DFT results

compound  space group  system  method  remark  result
rs-GaN with 25 cation% Ca and 25 cation% Ge  -  stress-free, one quasi-random Ga24Ca12Ge12N48 cell  r²SCAN+rVV10  -  mean atomic charge of Ga from Bader analysis 1.62 e; mean atomic charge of Ge from Bader analysis 2.00 e; mean atomic charge of Ca from Bader analysis 1.46 e; mean atomic charge of N from Bader analysis -1.67 e
Cu(111) (clean surface)  -  C atom (in C6H18N3Sn; bonded to 3 H and N; one of 6 alike) of reacted Sn(NMe2)4 (split into C6H18N3Sn (on Cu) and C2H6N (on Cu)), coverage 0.67 per nm²  PBEsol ΔSCF on r²SCAN+rVV10 geometries  not checked against measurements; other products may be lower  work-function-corrected C 1s binding energy shift (adsorbate-free surface Φ added) from C bonded to 3 H and N in tetrakis(dimethylamido)tin(IV) vapour -1.12 eV
free-standing (001) slab of polar orthorhombic (Pca21) Hf0.5Zr0.5O2 with 6 cation layers  -  polar axis c, Hf and Zr in alternate planes, 1×2 cell, with 2 × (OH⁻ added on the positive face and H⁺ added on the negative face), doped with 2 Sc for Hf and 1 O vacancy per 53 Å² cell, dopants in the outermost cation layer at the polarization's negative face  LDA on r²SCAN+rVV10 geometries  not checked against measurements; sensitive to the arrangement of H  doping-induced shift of the vacuum level at the positive polar face relative to that at the negative polar face 0.04 eV
4H-SiC  P63mc  B on Si's site next to S on C's site, 4H polytype, charge 0, spin 1/2, on the hexagonal site of C and the hexagonal site of Si, about Cs symmetry, nucleus: Si with 4 C at 1.88 to 1.89 Å, 3.1 Å from the atom with the most spin, mean of 2 alike  DD-PBE0 on HSE06 geometries  the cell is far too small for this state; sensitive to the k-mesh; rough, as it's sensitive to the k-mesh; the isotropic part lacks core polarization  isotropic hyperfine interaction with the ²⁹Si nucleus -25.4 MHz; b(²⁹Si) (A∥ = a + 2b) -1.44 MHz